According to PBEsol ΔSCF on r2SCAN+rVV10 geometries, a surface Ga atom (bonded to 4 O; 1.6 Å below the surface's top heavy atom; one of 4 alike) of hydroxyl-terminated beta-Ga<sub>2</sub>O<sub>3</sub> (010) surface carrying 5.8 OH/nm² at terminal sites and 5.8 OH/nm² at bridging sites (remark: its lab check passed, but had no case like this) has a Ga 2p3/2 chemical shift referenced to the substrate's own Ga 2p3/2 line of 0.07 eV.